At the DFT-HSE06 level, interstitial Au in monoclinic HfO2 (P21/c) (charge +2, spin 1/2, about Ci symmetry, nucleus: Hf with 7 O at 2.02 to 2.26 Å and 1 Au at 2.61 Å, 2.61 Å from the atom with the most spin, mean of 2 alike) (remark: hardly checked against measurements for such a metal; this charge is never the stable one; the isotropic part lacks core polarization) shows a hafnium-177 hyperfine interaction tensor eigenvalue closest to zero of -8.08 MHz, a hafnium-177 hyperfine interaction tensor eigenvalue with the middle absolute value of -8.59 MHz and a largest-magnitude principal value of the ¹⁷⁷Hf hyperfine tensor of -10.1 MHz.